Ta8Nb2MoW in #139
functional: r²SCAN-L
remark: doubtful: it includes the strain energy of another functional's geometry
excess enthalpy over a mechanical mixture of P4/mmm Ta4NbW and P4/mmm Ta4NbMo: 0.664 meV per atom